Computed values

- LaOBr/SnS2 vdW heterojunction: r2SCAN+rVV10 with HSE06 band edges (remark: this method failed a lab check: barrier for holes) valence band offset ΔE_v (positive if lower in LaOBr) 0.523 eV
- YNi2(111) grown on Ag2BaS2(0001): r2SCAN+rVV10 shortest interfacial contact distance 2.48 Å, dipole-induced potential shift at the interface -0.862 eV